Computed values

## Mn3Ga2Al (space group Cmmm), (100) surface, 5.7 Å film
r2SCAN results
density of states within about 0.2 eV of the Fermi energy: 0.558 states/eV per atom
DOS spin polarization near EF: -44.43 %
maximum site-projected spin moment: 3.929 μB

## (100)-oriented orthorhombic ScPd₄Au surface (space group Cmmm), 8.0 Å thick film
r2SCAN results
surface energy γ: 1.67 J/m^2

## tetragonal La₄Ni₅PtMn₂Si₈ (space group I-42m)
SevenNet-l3i5 (machine-learned potential) results
formation energy per atom: -0.78 eV per atom

## cubic MnAl (space group Pm-3m), nickel incorporated on the aluminum sublattice, substitution level 1/16
HSE06 results
density of states within about 0.4 eV of the Fermi energy: 0.318 states/eV per atom
DOS spin polarization near EF: -36.12 %
net μ_spin per cell: 55.67 μB
maximum site-projected spin moment: 3.615 μB

## triclinic Pt₂Pd₄GeSi₂ (space group P1), nickel incorporated on the platinum sublattice (3-fold site), substitution level 1/6
r2SCAN results
substitutional energy: 0.63 eV

## trigonal Eu₂O₂S (space group P-3m1)
r2SCAN results
mean atomic volume: 17.6 Å3/atom

## Y2Sc2CdIn11 (space group Cm), far pair
r2SCAN+SOC results
density of states within about 0.4 eV of the Fermi energy: 0.399 states/eV per atom

## MgZr3N4 (space group I4/mmm), (100) surface, 4.5 Å film
PBEsol results
work function: 2.08 eV

## monoclinic InGa₄BP₆ (space group Cm)
r2SCAN results
mean atomic volume: 19.6 Å3/atom

## monoclinic Ti₂NbPd₈ (space group C2/m)
PBEsol results
mean atomic volume: 14.8 Å3/atom

## orthorhombic Sc₂InAl₂N₅ (space group Imm2), neutral antisite indium on the aluminum sublattice (site 1 of 2), pure-element reservoirs, 50-atom supercell
PBEsol results
formation energy E_f: 3.18 eV

## GaAl2C (space group P63/mmc), (10-10) surface, 13.2 Å film
MACE-MPA-0 (machine-learned potential) results
surface energy γ: 1.15 J/m^2

## BaAgVTe3 (space group P21/m), (010) surface, 8.5 Å film
PBEsol results
maximum site-projected spin moment: 2.250 μB

## trigonal In₇GaTe₃Se₅ (space group P3m1), neutral indium vacancy defect (site 2 of 7), 48-atom host supercell
r2SCAN+D3(BJ) results
average outward displacement of the defect's nearest neighbors: -0.755 Å
largest displacement of a host atom: 1.943 Å

## orthorhombic Na₂PSe₃ (space group Cmce), nitrogen incorporated on the phosphorus sublattice, substitution level 1/4
r2SCANh results
calculated largest gap near EF: 1.844 eV
calculated electronic gap between occupied and empty levels: 1.844 eV

## Au₂Al, film, in (110) orientation,, t ≈ 8 Å, outermost Al atoms replaced with Ga
HSE06 results
work function: 4.57 eV

## Bi6SeS5Te3 (space group Cm)
PET-OMat-S+D3(BJ) (machine-learned potential) results
mean atomic volume: 28.4 Å3/atom

## hexagonal YRh₆Si₄ (space group P-6m2), platinum incorporated on the rhodium sublattice (4-fold site), substitution level 1/18
SevenNet-l3i5 (machine-learned potential) results
substitutional energy: -0.06 eV

## trigonal BaIrGeO₆ (space group P312)
MACE-MPA-0 (machine-learned potential) results
remark: not the ground state
C44: 30.61 GPa
ν (Hill average): 0.341
longitudinal sound velocity vl (polycrystalline): 4.600 km/s
polycrystalline shear wave velocity: 2.261 km/s
Debye temperature derived from elastic moduli: 304.7 K

## rhombohedral CaGe₂P₂ (space group R-3m)
HSE06 results
density of states within about 0.4 eV of the Fermi energy: 0.079 states/eV per atom

## orthorhombic Ni₅Ge (space group Cmme)
HSE06 results
magnetization M: 0.49 μ_B/atom

## rhombohedral Cs₅CuAs₂ (space group R-3m)
r2SCAN results
formation energy per atom: -0.44 eV per atom

## cubic Ag₃SbO₄ (space group P-43n)
PBEsol results
mean atomic volume: 14.9 Å3/atom

## orthorhombic Hf₃GaC (space group Cmcm), neutral hafnium self-interstitial, pure-element reservoirs, 30-atom supercell
SCAN+rVV10 results
remark: doubtful: it includes the strain energy of another functional's geometry
formation energy E_f: 4.88 eV

## tetragonal Li₂AgAsS₄ (space group I-42m)
HSE06 results
me*: 0.65 m0

## trigonal TiPt₄S₃Se₇ (space group P3m1)
r2SCAN+D3(BJ) results
remark: doubtful: the average over energy may be far from the value at the Fermi level itself, and can even change the other way
density of states within about 0.4 eV of the Fermi energy: 0.195 states/eV per atom

## tetragonal ScTiCu₄Al₂ (space group I4₁/amd)
SG4 results
density of states within about 0.4 eV of the Fermi energy: 0.322 states/eV per atom

## Nb3Mo13 (space group Pm-3m), neutral Nb vacancy, 32-atom cell, Mo-rich
r2SCAN results
formation energy E_f: 3.73 eV

## (10-10)-oriented trigonal CsKNa₂Te₂ surface (space group P-3m1), 9.3 Å thick film
HSE12 results
remark: doubtful: it includes the strain energy of another functional's geometry
surface energy γ: 0.46 J/m^2

## cubic CoRh₂Se₄ (space group Fd-3m)
HSE06 results
calculated band gap: 0.00 eV

## rhombohedral Ta₄Cr₃C₇ (space group R3), hafnium incorporated on the tantalum sublattice (site 1 of 2), substitution level 1/8
HSE03 results
density of states within about 0.4 eV of the Fermi energy: 0.142 states/eV per atom
DOS spin polarization near EF: -0.23 %
net μ_spin per cell: 16.19 μB
maximum site-projected spin moment: 2.568 μB

## CuGaTe₂, film, in (110) orientation,, t ≈ 8 Å, outermost Te atoms replaced with Se
PBEsol results
VBM depth below vacuum: 4.93 eV